First-principles data

MgRh₂PdB [No. 123], neutral B-on-Pd antisite (BPd), supercell of 30 atoms by HSE06 -> density of states within about 0.4 eV of the Fermi level 0.459 states/eV per atom
Mg₅Y₃ [No. 65] by r2SCAN -> density of states within about 0.4 eV of the Fermi level 0.765 states/eV per atom
MgPt₆Pd [No. 225], neutral H in an interstitial position (Hᵢ), supercell of 32 atoms by HSE03 -> density of states within about 0.4 eV of the Fermi level 0.751 states/eV per atom
Pd₂Au₇CuSn₆ [No. 6] by LDA -> density of states within about 0.4 eV of the Fermi level 0.364 states/eV per atom
Hf₂Pd₉Sn [No. 123], neutral Hf vacancy (VHf), supercell of 24 atoms by HSE06 -> density of states within about 0.4 eV of the Fermi level 0.347 states/eV per atom
Ni₂In₃ [No. 164], Bi on the In site (BiIn) (11-fold site), 1 of 18 replaced by GAM (remark: doubtful: the average over energy may be far from the value at the Fermi level itself, and can even change the other way) -> density of states within about 0.4 eV of the Fermi level 0.350 states/eV per atom
Zr4P3S [R-3m] by PBEsol -> density of states within about 0.4 eV of the Fermi level 0.454 states/eV per atom
BaPt₂P [No. 141], Te on the P site (TeP), 1 of 8 replaced by SG4 -> density of states within about 0.4 eV of the Fermi level 0.328 states/eV per atom
Sc₃RuAl₂ [No. 123] by LDA -> density of states within about 0.4 eV of the Fermi level 0.420 states/eV per atom
rock salt InAs, Au on the In site (AuIn), 1 of 27 replaced by HISS (remark: doubtful) -> density of states within about 0.4 eV of the Fermi level 0.369 states/eV per atom
Ba₃SrPt [No. 166] by r2SCAN -> density of states within about 0.4 eV of the Fermi level 0.720 states/eV per atom
PtAg₃ [No. 221], Ni on the Ag site (NiAg), 1 of 24 replaced by HSE06 -> density of states within about 0.4 eV of the Fermi level 0.237 states/eV per atom, spin polarisation near the Fermi level -2.94 %, net spin moment of the cell 1.141 μB, largest spin moment on one atom 1.012 μB
In₃Se₄ [No. 166], Ir on the In site (IrIn) (6-fold site), 1 of 12 replaced by HSEsol -> density of states within about 0.4 eV of the Fermi level 0.202 states/eV per atom
Nb2WSe2Te4 [P3m1], neutral W-on-Te antisite (site 4 of 4), 36-atom cell by r²SCAN+rVV10 -> density of states within about 0.4 eV of the Fermi level 0.462 states/eV per atom
Co₃Si [No. 194], Cu on the Co site (CuCo), 1 of 18 replaced by PBEsol -> density of states within about 0.4 eV of the Fermi level 1.331 states/eV per atom
Mg₇Sc [No. 139], neutral Sc-on-Mg antisite (ScMg) (next to 10 Mg and 2 Sc), supercell of 72 atoms by vdW-DF-cx -> density of states within about 0.4 eV of the Fermi level 0.589 states/eV per atom
Ta3W2Mo3P8 [Pm], neutral P vacancy (site 8 of 8), 32-atom cell by HSEsol -> density of states within about 0.4 eV of the Fermi level 0.365 states/eV per atom
PtAgF6 [P-31c], neutral Ag vacancy, 48-atom cell by r2SCAN -> density of states within about 0.4 eV of the Fermi level 0.764 states/eV per atom
Y₅Pd₂Ag [No. 69], neutral Ag vacancy (VAg), supercell of 32 atoms by optB88-vdW -> density of states within about 0.4 eV of the Fermi level 1.139 states/eV per atom
LaPt₃B [No. 99] by optB86b-vdW -> density of states within about 0.4 eV of the Fermi level 0.189 states/eV per atom
Pt5Zn6 [Immm] by HISS -> density of states within about 0.4 eV of the Fermi level 0.170 states/eV per atom
Y₃AsSb₂ [No. 69] by LDA -> density of states within about 0.4 eV of the Fermi level 0.134 states/eV per atom
Sc₄CNO₂ [No. 139], Bi on the Sc site (BiSc) (next to 1 C, 1 N and 4 O), 1 of 16 replaced by GAM -> density of states within about 0.4 eV of the Fermi level 0.264 states/eV per atom
4Hb-TaS₂, Sb on the S site (SbS) (site 1 of 2), 1 of 24 replaced by HSE06+D3(BJ) -> density of states within about 0.4 eV of the Fermi level 0.392 states/eV per atom